Relaxed structures from a DFT study of randomly placed In atoms on Si sites in TiSi2 (Fddd); 2.9 per 100 lattice sites, or 4% of the Si sites

They can include metastable forms, forms that only their symmetry keeps from distorting, and reference structures, such as a clean host or a free molecule. Many lattices were held, and may come from another functional. Learned potentials proposed many of the starting structures, and made any amorphous part.

A periodic cell (6 In, 134 Si and 70 Ti atoms), relaxed in PBEsol with the lattice free:
210
Lattice="-4.7962 -12.352 4.2766 4.8001 4.1246 12.855 -12.0075 8.2456 4.2888" pbc="T T T"
Si -1.148 -0.718 2.058
Si -1.211 -3.414 2.198
Si -3.605 0.588 2.153
Si -4.857 -10.955 4.141
Ti -4.799 -8.223 4.269
Si -2.397 -6.917 4.29
Si -4.811 -5.472 4.296
Ti -2.4 -4.214 4.318
Ti -7.218 -4.121 4.301
Si -4.848 -2.805 4.281
Si -7.23 -1.354 4.286
In -2.43 -1.362 4.296
Ti -4.89 0.034 4.293
Si -7.253 1.338 4.305
Si -2.423 1.479 4.276
Si -9.606 2.766 4.301
Ti -7.204 4.119 4.293
Si -9.561 5.477 4.31
Ti 0.013 0.026 4.354
Si -4.909 2.741 4.391
Ti -5.992 -10.284 6.375
In -8.424 -8.917 6.424
Si -3.581 -8.836 6.414
Si -10.83 -7.484 6.396
Si -5.979 -7.471 6.435
Ti -8.396 -6.07 6.42
Ti -3.586 -6.145 6.426
Si -10.798 -4.801 6.4
Si -5.989 -4.801 6.433
Si -1.183 -4.841 6.449
Si -8.401 -3.367 6.415
Si -3.596 -3.383 6.427
Ti -10.794 -2.042 6.408
Ti -6.023 -2.048 6.429
Si -13.197 -0.698 6.422
Si -8.415 -0.699 6.429
Si -10.803 0.716 6.435
Si -6.052 0.728 6.444
Si -1.232 0.685 6.425
Ti -13.201 2.056 6.447
Ti -8.417 2.061 6.448
Ti 1.139 2.09 6.435
Si -8.392 4.818 6.441
Ti -10.795 6.078 6.443
Ti -5.993 6.183 6.418
Ti -1.163 -2.096 6.511
Si -3.733 -0.656 6.508
Ti -3.62 2.07 6.452
Si -10.801 3.38 6.452
Si -6.034 3.434 6.461
Si -1.203 3.415 6.453
Si -3.617 4.834 6.451
Ti -14.328 -4.154 8.424
Si -4.794 -9.564 8.535
Si -9.582 -6.901 8.541
Si -11.957 -5.468 8.535
Ti -9.582 -4.114 8.534
Si -11.984 -2.779 8.527
Si 0.063 -1.407 8.53
Ti -2.466 0.047 8.514
Ti -2.386 -8.191 8.568
Si -4.777 -6.858 8.571
Si -7.186 -5.437 8.566
Si -2.394 -5.449 8.574
Ti -4.796 -4.094 8.571
Si -7.208 -2.761 8.557
Si -2.408 -2.73 8.611
Si -14.406 -1.375 8.551
Si -4.836 -1.351 8.592
Si -9.601 -1.348 8.556
Ti -12 -0.007 8.57
Ti -7.221 0.006 8.577
Si -9.608 1.348 8.58
Si -0.033 1.333 8.606
Si -4.843 1.366 8.571
Si -12 2.76 8.586
Si -7.216 2.768 8.586
Si -2.419 2.794 8.574
Si 2.376 2.777 8.583
Ti -9.598 4.12 8.578
Ti -4.81 4.127 8.576
Ti -0.013 4.128 8.58
Si -11.987 5.442 8.614
Si -7.187 5.463 8.562
Si -2.407 5.476 8.574
Si -9.584 6.916 8.559
Ti -7.149 -8.171 8.65
Si -13.16 -4.85 10.642
In -15.565 -3.431 10.642
Si -10.767 -3.385 10.648
Si -3.604 -7.51 10.71
Ti -6.003 -6.174 10.701
Ti -1.189 -6.173 10.708
Si -8.396 -4.815 10.685
Si -3.609 -4.83 10.706
Si -1.196 -3.49 10.713
Si -6.013 -3.399 10.696
Ti -3.661 -2.083 10.736
Ti 1.272 -2.075 10.714
Ti -13.128 -2.009 10.677
Ti -8.387 -2.044 10.69
Si -10.781 -0.695 10.706
Si -6.015 -0.689 10.715
In -1.209 -0.677 10.749
Si -13.183 0.731 10.708
Si -8.403 0.719 10.715
Si -3.644 0.754 10.699
Ti -10.795 2.054 10.72
Ti -6.012 2.068 10.717
Ti -1.226 2.163 10.719
Si -8.403 3.381 10.714
Si -3.618 3.427 10.715
Si 1.171 3.434 10.717
Si -10.787 4.804 10.73
Si -6 4.826 10.714
Si -1.213 4.864 10.72
Ti -8.397 6.075 10.708
Ti -3.609 6.189 10.714
Si -10.825 7.494 10.742
Si -5.972 7.525 10.695
In -8.424 8.886 10.683
Si 1.203 0.769 10.788
Ti -11.926 -4.14 12.73
Si -2.412 -6.86 12.834
Si -9.576 -5.467 12.832
Si -4.815 -5.456 12.833
Si 0.012 -5.428 12.829
Ti -7.203 -4.112 12.827
Ti -2.409 -4.108 12.838
Si -9.577 -2.778 12.802
Si -0.008 -2.722 12.848
Si -14.405 -2.611 12.823
Si -11.996 -1.354 12.842
Si -7.189 -1.348 12.837
Si -2.411 1.344 12.843
Ti -7.2 4.103 12.848
Ti 2.395 4.122 12.832
Si -7.205 6.816 12.849
Si -2.393 6.903 12.848
Si -4.831 -2.777 12.857
Ti -9.593 -0.004 12.851
Ti -4.812 0.01 12.854
Si -7.2 1.348 12.852
Si -11.994 1.367 12.858
Si 2.421 1.351 12.899
Si -9.597 2.763 12.853
Si -4.807 2.777 12.852
Si -0.026 2.804 12.851
Ti -11.998 4.122 12.867
Ti -2.414 4.133 12.852
Si -9.585 5.441 12.866
Si -4.802 5.457 12.854
Si 0.003 5.515 12.867
Ti -4.745 8.203 12.86
In -7.141 9.657 12.93
Si -2.503 -1.393 12.966
Ti 0.042 0.049 12.985
Ti -9.692 8.191 12.976
Ti -10.688 -1.977 14.899
Ti 1.125 2.004 14.923
Si -1.222 -7.52 14.951
Ti -3.62 -6.157 14.962
Si -6.019 -4.82 14.957
Si -1.185 -4.796 14.954
Si -8.395 -3.385 14.966
Si -3.6 -3.4 14.967
Si 1.207 -3.408 14.988
Ti -6 -2.051 14.992
Ti -1.201 -2.062 15.018
Si -8.358 -0.682 14.969
Si -3.629 -0.676 15.025
Si 1.211 -0.738 15.04
Si -13.182 -0.621 15.001
Si -5.993 0.733 14.983
Si -1.254 0.704 15.022
Si -10.772 0.752 14.978
Ti -8.385 2.078 14.984
Ti -3.614 2.068 14.991
Si -10.781 3.422 14.996
Si -5.998 3.415 14.992
Si -1.235 3.392 14.993
Si -8.377 4.838 14.999
Si -3.623 4.824 14.995
Ti -1.266 6.139 15.021
Ti -5.995 6.17 15.003
Si -3.585 7.509 15.012
Si -8.366 7.569 15.034
Si -5.892 8.875 15.124
Ti -8.465 10.349 15.108
Si -2.349 -5.475 17.02
Ti -4.854 -4.071 17.033
Si -7.216 -2.758 17.114
Si -9.538 -1.287 17.101
Si -4.813 -1.332 17.131
Ti -7.186 0.028 17.109
Ti -11.997 0.127 17.115
Si -9.579 1.382 17.11
Si -4.807 1.364 17.131
Si -7.2 2.793 17.129
Ti -9.597 4.145 17.136
Ti -4.816 4.126 17.142
Si -7.146 11.002 17.147
Si -2.423 -2.767 17.151
Si -7.199 5.483 17.154
Si -9.593 6.908 17.166
Ti -7.198 8.249 17.196
Si -10.809 -0.687 19.22
Si -8.368 0.749 19.225
Ti -10.788 2.079 19.231
Ti -8.391 -2.03 19.274

A periodic cell (6 In, 134 Si and 70 Ti atoms), relaxed in PBEsol with the lattice free:
210
Lattice="-12.0025 -4.1212 0.0005 2.3969 -12.3544 8.5696 -2.3995 8.2378 12.8572" pbc="T T T"
Si -10.813 -3.395 2.142
Ti -8.401 -2.045 2.13
Si -1.21 -0.698 2.146
Ti -10.827 -6.159 2.167
Si -8.435 -4.795 2.175
Si -6.013 -3.376 2.178
Si -1.228 -3.387 2.184
Ti -3.613 -2.049 2.152
Si -5.987 -0.687 2.153
Si -11.994 -1.352 4.234
Ti -9.612 -8.231 4.322
Si -7.205 -6.891 4.277
Si -2.384 -6.883 4.31
Si -9.607 -5.476 4.302
Si -0.023 -5.486 4.331
Si -4.795 -5.444 4.314
Ti -11.996 -4.126 4.278
Ti -7.199 -4.12 4.299
Ti -2.397 -4.115 4.319
Si -9.582 -2.774 4.254
Si -4.79 -2.768 4.297
Si -0.008 -2.769 4.303
Si -7.176 -1.373 4.258
Si -2.401 -1.356 4.292
Ti -4.786 0.003 4.284
Si -2.387 1.343 4.262
Ti -4.755 -8.182 4.387
Ti -10.85 -2.108 6.308
Si -8.307 -0.663 6.312
Si -8.41 -11.64 6.447
Ti -1.135 -10.253 6.441
Si 1.209 -8.939 6.434
Si -10.818 -7.528 6.446
Si -1.181 -7.512 6.443
Ti -8.409 -6.179 6.437
Ti -3.599 -6.16 6.438
Si -10.811 -4.848 6.419
Si -6.006 -4.827 6.435
Si -1.202 -4.821 6.448
Si -8.411 -3.403 6.44
Si -3.605 -3.408 6.439
Ti -5.995 -2.067 6.424
Ti -1.208 -2.071 6.428
Si -3.593 -0.74 6.417
Si -10.78 0.671 6.433
Si -5.98 0.707 6.4
Si -1.213 0.687 6.401
Ti -3.6 1.964 6.393
Si -1.175 3.364 6.377
Ti -10.81 -10.295 6.457
Ti -6.052 -10.251 6.456
Si -8.435 -8.927 6.478
Si -3.584 -8.844 6.466
Si -6.026 -7.513 6.455
Si -12.02 -2.808 8.513
In -9.587 -1.38 8.522
Ti -7.13 0.007 8.53
Si -4.778 1.32 8.545
Si -7.124 2.715 8.47
Si -2.429 2.791 8.515
Si -9.61 -15.121 8.568
Si -7.221 -13.702 8.575
Si -2.414 -13.665 8.561
Ti -9.601 -12.356 8.568
Ti 0.001 -12.345 8.572
Si -7.212 -11.013 8.585
Si -9.613 -9.596 8.593
Si -4.787 -9.608 8.574
Si 0.019 -9.569 8.578
Ti -7.202 -8.246 8.584
Ti -2.386 -8.22 8.575
Si -9.605 -6.916 8.575
Si -4.807 -6.882 8.564
Si 0.008 -6.884 8.572
Si -12.005 -5.489 8.568
Si -7.2 -5.483 8.575
Si -2.399 -5.472 8.576
Ti -9.604 -4.217 8.57
Ti -4.794 -4.134 8.567
Ti 0.002 -4.129 8.578
Si -7.163 -2.814 8.582
Si -2.393 -2.786 8.566
Si -4.781 -1.378 8.556
Ti -12.066 0.037 8.557
Ti -2.395 -0.011 8.554
Si -9.591 1.473 8.571
Ti -4.849 -12.373 8.652
Si -2.316 -10.947 8.663
Ti -4.85 4.085 8.662
Si -8.379 0.57 10.649
Ti -1.256 2.022 10.609
Si -8.401 -13.061 10.695
Si -1.188 -11.655 10.731
Si -6.01 -11.633 10.733
Ti -8.404 -10.296 10.715
Ti -3.606 -10.283 10.729
Ti 1.196 -10.28 10.702
Si -10.805 -8.942 10.722
Si -6.006 -8.948 10.705
Si -1.203 -8.932 10.689
Si -8.403 -7.535 10.714
Si -3.622 -7.547 10.682
Si 1.221 -7.512 10.689
Ti -10.802 -6.184 10.714
Ti -6.002 -6.189 10.705
Ti -1.192 -6.177 10.695
Si -8.399 -4.857 10.717
Si -3.595 -4.832 10.7
Si -10.808 -3.392 10.714
Si -5.972 -3.431 10.708
Si -1.195 -3.414 10.708
Ti -3.588 -2.076 10.696
Si -5.966 -0.728 10.685
Si -1.2 -0.733 10.701
Si -10.843 -0.641 10.686
Si -3.596 0.693 10.691
Ti -10.866 2.036 10.736
Ti -5.935 2.014 10.694
In -8.397 3.386 10.724
Si -3.593 3.397 10.738
Ti -3.615 6.182 10.747
Ti -8.355 -2.13 10.783
Si -13.22 0.669 10.763
Si -5.989 4.862 10.773
Ti 0.045 -8.268 12.75
Si -2.488 -6.848 12.749
Ti -7.207 -12.354 12.833
Si -4.798 -11.007 12.847
Si -7.203 -9.587 12.843
Si -2.38 -9.569 12.848
Ti -9.604 -8.253 12.85
Ti -4.807 -8.245 12.832
Si -7.206 -6.894 12.843
Si -4.813 -5.467 12.828
Ti -7.197 -4.122 12.836
Ti -2.393 -4.125 12.835
Si -4.77 -2.781 12.832
Si 0.002 -2.804 12.849
Si -7.096 -1.386 12.78
Si -2.403 -1.358 12.845
Ti -4.789 0.006 12.849
Ti -9.605 0.074 12.755
Si -2.436 1.315 12.841
Si -9.595 -11.015 12.851
Si -9.598 -5.485 12.858
Si -0.004 -5.506 12.863
Ti -12.002 -4.222 12.859
Si -9.584 -2.768 12.909
In -12.036 -1.388 12.892
Si -12.056 1.449 12.879
Si -7.213 1.375 12.859
Si -4.805 2.782 12.872
Ti -12.02 4.147 12.864
Ti -2.47 4.16 12.902
Si -9.601 5.447 12.855
Si -4.805 5.476 12.892
Si -2.422 6.915 12.874
Si -9.702 2.764 12.962
Ti -7.168 4.156 12.972
Ti -10.749 -10.279 15.012
Ti -6.004 -10.298 14.969
Si -8.402 -8.962 14.972
Si -3.612 -8.954 14.981
Si -10.797 -7.528 14.991
Si -5.992 -7.532 14.971
In -1.198 -7.542 14.992
Ti -8.4 -6.212 15.002
Ti -3.654 -6.135 14.984
Si -10.806 -4.864 15.015
Si -6.013 -4.834 14.969
Si -1.186 -4.731 14.986
Si -8.406 -3.528 14.991
Si -3.571 -3.388 14.962
Ti -5.929 -2.089 14.978
Ti -1.19 -2.04 14.986
In -8.404 -0.685 15.004
Si -3.595 -0.71 15.007
Si -10.861 0.709 14.983
Si -5.964 0.739 15.025
Si -1.204 0.717 14.993
Ti -3.601 2.062 15.018
Ti -8.397 2.153 15.029
Si -5.98 3.415 15.045
Ti -10.821 -2.136 15.132
Si -13.3 -0.661 15.125
Ti -4.751 -4.151 17.03
Si -7.312 -2.673 17.038
Ti -7.252 -8.174 17.055
Si -9.628 -6.874 17.136
Si -4.815 -6.924 17.149
Si -12.016 -5.476 17.146
Si -2.371 -5.497 17.118
Si -7.206 -5.426 17.142
Ti -9.626 -4.108 17.146
Ti 0.003 -4.109 17.139
Si -2.391 -2.778 17.131
Si -9.602 -9.551 17.152
Si 0.06 -6.832 17.249
Si -12.045 -2.781 17.197
Si -4.805 -1.366 17.162
Ti -2.404 -0.007 17.154
Si -9.703 -1.369 17.263
Si -10.817 -8.935 19.297
Si -8.437 -7.493 19.271
Ti -10.813 -6.169 19.288
Ti -6.015 -6.17 19.284
Si -8.435 -4.83 19.303
Si -3.573 -4.839 19.254
In -5.996 -3.385 19.267
Si -1.199 -3.403 19.282

A periodic cell (6 In, 134 Si and 70 Ti atoms), relaxed in PBEsol with the lattice free:
210
Lattice="-11.9991 0.0016 -4.2805 -2.4013 -12.3568 8.57 -2.4053 8.2378 12.8538" pbc="T T T"
Ti -10.791 -2.097 -2.144
Si -8.387 -0.751 -2.141
Si -10.732 0.644 -2.054
Ti -9.651 -4.104 -0.097
Si -12.014 -5.462 -0.036
Si -12.018 -2.765 -0.01
Si -7.213 -2.825 0.017
Si -9.613 -1.353 -0.004
Si -4.816 -1.392 -0.004
Ti -7.206 -0.104 0.004
Ti -2.449 -0.148 -0.03
Ti -12.01 0.013 0.024
Si -9.626 1.352 0.007
Si -13.244 -7.538 2.027
Ti -10.799 -6.179 2.043
In -8.361 -4.797 2.131
Si -10.809 -3.363 2.113
Ti -3.583 -2.059 2.136
Ti -8.387 -1.955 2.144
Si -5.99 -0.715 2.138
Si -1.171 -0.704 2.13
Si -8.398 0.739 2.12
Si -3.55 0.729 2.121
Si -13.174 -4.826 2.162
Si -5.953 -3.384 2.166
Ti -13.191 -2.048 2.15
Si -10.801 -0.695 2.15
Si -13.192 0.723 2.174
Ti -5.945 2.024 2.241
Ti -10.806 2.072 2.175
Si -13.191 3.417 2.184
Si -11.97 -9.655 4.209
Ti -4.744 -0.015 4.2
Si -7.31 1.415 4.228
Ti -9.553 -8.268 4.268
In -11.987 -6.851 4.321
Si -7.192 -6.854 4.276
Si -4.785 -5.462 4.291
Ti -2.389 -4.123 4.283
Ti -11.998 -4.003 4.296
Si -9.575 -2.765 4.27
Si -4.758 -2.775 4.293
Si -2.377 -1.354 4.27
Si -11.998 -1.309 4.29
Si -7.179 -1.314 4.313
Ti -9.605 0.011 4.285
Si -12.009 1.36 4.305
Si -9.647 2.779 4.319
Ti -12.011 4.142 4.316
Ti -7.213 4.144 4.324
Si -9.623 -5.449 4.378
Ti -7.134 -4.077 4.395
Si -2.414 1.342 4.354
Si -4.826 2.739 4.373
Ti -6.051 -10.357 6.308
Ti -10.838 -10.339 6.327
Si -8.293 -8.925 6.335
Si -3.53 -8.938 6.318
Si -8.434 -11.65 6.425
Si -13.202 -8.937 6.404
Si -5.965 -7.556 6.418
Ti -3.582 -6.175 6.43
Si -13.22 -3.388 6.441
Si -3.576 -3.413 6.435
Ti -5.997 -2.159 6.431
Ti -10.809 -2.066 6.423
Si -13.201 -0.705 6.428
Si -3.566 -0.734 6.413
Si -10.808 0.715 6.433
In -6.002 0.691 6.441
Ti -13.205 2.064 6.442
Ti -8.464 2.102 6.438
Si -10.828 3.422 6.444
Si -13.212 4.838 6.444
Si -8.421 4.852 6.441
Ti -10.812 6.187 6.436
Ti -8.377 -6.182 6.461
Ti -13.271 -6.146 6.542
Si -5.972 -4.863 6.466
Si -10.835 -4.831 6.451
Si -8.417 -3.417 6.458
Si -8.438 -0.733 6.456
Ti -3.55 2.1 6.486
Si -6.016 3.511 6.458
Si -10.692 -7.612 6.552
Ti -2.423 -8.128 8.531
Si -7.207 -11.102 8.563
In -2.405 -11.013 8.569
Si -14.381 -9.568 8.633
In -9.603 -9.605 8.585
In -4.843 -9.602 8.59
Ti -12.068 -8.187 8.614
Ti -7.202 -8.136 8.586
Si -14.439 -6.884 8.617
Si -9.603 -6.768 8.614
Si -4.81 -6.771 8.582
Si -12.019 -5.454 8.612
Si -7.205 -5.418 8.592
Si -2.419 -5.389 8.6
Ti -14.409 -4.118 8.573
Ti -9.616 -4.096 8.589
Ti -4.802 -4.074 8.582
Si -12.009 -2.766 8.568
Si -7.213 -2.77 8.585
Si -2.402 -2.744 8.574
Si -14.403 -1.353 8.561
Si -9.629 -1.352 8.58
Si -4.816 -1.322 8.557
Ti -12.009 0.002 8.568
Ti -2.398 0.009 8.582
Si -14.394 1.345 8.572
Si -9.609 1.333 8.573
Si -7.186 2.723 8.562
Si -12.009 2.762 8.564
Si -2.379 2.788 8.603
Ti -14.408 4.09 8.563
Ti -9.602 4.103 8.56
Ti -4.798 4.124 8.582
Si -11.995 5.443 8.566
Si -7.207 5.459 8.569
Si -2.406 5.476 8.586
Si -14.395 6.776 8.569
Si -9.59 6.876 8.568
Ti -7.257 -0.031 8.668
Si -4.715 1.391 8.678
Si -8.44 -7.543 10.738
Si -3.634 -7.53 10.727
Ti -10.824 -6.152 10.742
Ti -6.028 -6.164 10.73
Si -13.221 -4.808 10.726
Si -8.417 -4.813 10.723
Si -3.635 -4.817 10.728
Si -10.815 -3.394 10.717
Si -6.014 -3.398 10.718
Ti -13.201 -2.051 10.696
Ti -3.613 -2.05 10.708
Ti -8.411 -2.047 10.709
Si -10.813 -0.704 10.709
Si -5.989 -0.705 10.723
Si -13.195 0.712 10.701
Si -8.416 0.714 10.734
Si -3.583 0.695 10.741
Ti -6.009 2.049 10.724
Ti -10.81 2.051 10.684
Si -13.216 3.389 10.676
Si -8.382 3.413 10.677
Si -3.606 3.404 10.717
Si -10.791 4.803 10.688
Si -6.013 4.809 10.71
Ti -8.416 6.148 10.713
Ti -3.622 6.164 10.714
Si -6.046 7.484 10.684
Si -10.899 -8.879 10.824
Si -6.097 -8.896 10.848
Si -13.235 -7.496 10.755
Ti -3.597 -10.29 10.9
Si -9.507 2.699 12.745
Si -14.382 -2.777 12.812
Si -9.601 -2.774 12.838
Si -4.802 -2.777 12.842
Si -12.001 -1.357 12.838
Si -7.197 -1.366 12.839
Ti -14.391 -0.001 12.819
Ti -9.596 -0.021 12.846
Si -7.181 1.318 12.843
Si -11.973 1.366 12.829
Si -4.802 2.751 12.847
Ti -7.198 4.096 12.846
Si -4.815 5.408 12.848
Ti -4.803 -8.239 12.904
Si -12.02 -6.87 12.876
Si -7.214 -6.882 12.873
Si -14.412 -5.458 12.876
Si -9.608 -5.461 12.866
Si -4.818 -5.465 12.87
Ti -12 -4.117 12.852
Ti -7.205 -4.121 12.853
Ti -4.795 -0.014 12.851
Ti -15.562 -2.042 14.875
Si -6.006 -7.505 15.021
Ti -8.414 -6.162 15.004
Ti -3.621 -6.164 15.023
Si -15.623 -4.801 15.005
Si -10.81 -4.83 14.992
Si -6.016 -4.824 14.995
Si -13.207 -3.402 14.978
Si -8.415 -3.415 14.974
Si -3.607 -3.397 14.98
Ti -10.801 -2.075 14.962
Ti -6.002 -2.066 14.96
Si -13.197 -0.686 14.97
Si -8.384 -0.727 14.964
Si -3.591 -0.709 14.97
Si -10.786 0.629 14.977
Si -5.987 0.696 14.975
Ti -8.335 2.011 14.981
Ti -3.605 2.048 14.972
Si -5.992 3.398 14.993
Si -3.605 4.817 14.981
Si -7.21 -5.475 17.138
Ti -14.351 -4.169 17.144
Ti -9.608 -4.116 17.127
Ti -4.798 -4.119 17.116
Si -11.987 -2.787 17.098
Si -7.206 -2.758 17.07
Si -9.596 -1.357 17.07
Si -4.802 -1.367 17.071
Ti -7.206 0.005 17.095
Si -4.816 1.365 17.102
Si -6.118 -3.459 19.178
